Simulation summary

[RPBE] Mg migration along the fcc Al Σ11 (113)[1-10] symmetric tilt GB (remark: the same calculation in r2SCAN missed its lab check): migration energy of the substitutional magnesium–aluminum vacancy complex along [1-10] = 0.49 eV, migration energy of the substitutional magnesium–aluminum vacancy complex along [33-2] = 0.84 eV